First-principles data

With r²SCAN on r²SCAN+rVV10 geometries, we obtain for a surface N atom (bonded to Si, and to W of the adsorbate; accepting an H bond from N; level with the adsorbate-free surface's top heavy atom) beside the adsorbed product of the step N-WF5* + NH3 → N-WF4(NH2)* + HF (earlier: WF6 binds at N-H and loses F as HF) on (0001)-oriented β-Si3N4 with surface concentrations of 6.0 × 10¹⁴ NH2/cm² and 6.0 × 10¹⁴ NH/cm² (coverage 0.67 per nm²) (remark: the product may have lower forms) a Bader charge on N in the ground state of -1.56 e and a final-state partial charge on N from Bader analysis, including the charge of the core hole of -1.29 e. Calculations on the step in which adsorbed WO2Cl2 and adsorbed Zn react to give adsorbed WO2Cl and adsorbed ZnCl on W(110) with rev-vdW-DF2 (remark: this method missed its lab check; a pose with a barely broken bond is lower; only an estimate, as no saddle converged) yield an activation barrier from reactants adsorbed at infinite separation of 0.23 eV. Calculations on the surface reaction SiHOC(CH3)(CHC(CH3)(O))(ads) → acac(ads) + SiH(ads) on IrSi(011) with Si termination (lattice parameters b < a < c) (acac: acetylacetonate) with r²SCAN+rVV10//rev-vdW-DF2 (remark: the same calculation in rev-vdW-DF2 missed its lab check; a much lower path may exist) yield an activation energy from the adsorbed reactant of 1.49 eV. Calculations on the reaction Ru(C6H6)(chd)* → Ru(cyclo[CCHCHCHCHCH])(chd)* + H* on Ru(0001) precovered with 7.5 NH per nm² (1.59 nm² cell, chd: 1,3-cyclohexadiene) with rev-vdW-DF2 (remark: this method missed its lab check on clean surfaces' barriers) yield an activation energy from the adsorbed reactant of 0.94 eV and a transition-state energy relative to the gas-phase reactant of 0.11 eV. Calculations on an O atom (bonded to 2 Hf at 2.00 to 2.03 Å and 1 Ru at 2.32 Å; 2.4 Å into the amorphous HfO2 from the electrode's outer plane) in a stack of HfO2 (amorphous) between the (0001) faces of two ruthenium electrodes with r²SCAN (remark: one small model of the interface; the stack has a lower, rebuilt form) yield a Bader charge on O in the ground state of -1.30 e and an increase in electron population on the core-hole atom from states within about 1 eV of the Fermi energy of -0.01. With PBEsol + Boltzmann transport with a constant relaxation time, we obtain for BaRhGe3 (I4mm) (r2SCAN structure) (remark: the same calculation in r2SCAN missed its lab check on Hall coefficients for a constant mean free path; a component's sign depends on the scattering that is assumed) an ordinary low-field Hall coefficient RH for B ∥ a at 295 K (negative for electrons) of 2.17 ×10⁻¹⁰ m³/C, a RH (ordinary, B → 0, B ∥ c, T = 295 K, negative if electron-like) of 2.66 ×10⁻¹⁰ m³/C and a low-field ordinary Hall constant at 295 K, averaged over field directions (positive if hole-like) of 2.33 ×10⁻¹⁰ m³/C. With r²SCAN, we obtain for an added fluorine atom in amorphous Ta4N5 (in one cell, at the highest saddle of the easiest endless path, with nearby atoms Ta 2.18, Ta 2.21, N 2.29, N 2.42, N 2.43 Å away) (remark: a learned potential made the glass) a Bader charge on F of -0.78 e, an approximate V̄_F per atom of 3.3 Å3 and a Δr_max over all host atoms (found for N) of 0.85 Å. With one-shot HSE06 on r²SCAN+rVV10 orbitals and geometries, we obtain for an unsupported (110) slab of rutile TiO2 (space group P42/mnm) containing 6 cation layers (bare) (remark: not checked against measurements) a surface energy per unit area (mean of both faces) of 0.5 J m⁻².